H-occupied O vacancy in amorphous In-Y oxide with In:Y = 5:1, charge -1, with H bonded to In at 2.06 Å, In at 2.16 Å, Y at 2.34 Å, and 2.53 Å from the nearest O by DFT (r2SCAN) (remark: a learned potential made the glass; this method's wavenumbers just missed their lab check) => highest H vibrational frequency in the harmonic approximation 1089 cm-1, net atomic charge of H from Bader analysis -0.56 e
amorphous indium hafnium oxide (In:Hf = 5:1 in atomic ratio) with interstitial hydrogen, charge -1, with H bonded to In at 1.89 Å, In at 2.00 Å, In at 2.26 Å, and 2.49 Å from the nearest O by DFT (r2SCAN) (remark: a learned potential made the glass; this method's wavenumbers just missed their lab check) => highest H vibrational frequency in the harmonic approximation 1412 cm-1, net atomic charge of H from Bader analysis -0.50 e
interstitial H in amorphous In-Mg oxide (In:Mg = 5:1), charge -1, with H bonded to In at 1.88 Å, In at 1.93 Å, and 2.44 Å from the nearest O by DFT (r2SCAN) (remark: a learned potential made the glass; this method's wavenumbers just missed their lab check) => highest H vibrational frequency in the harmonic approximation 1442 cm-1, net atomic charge of H from Bader analysis -0.44 e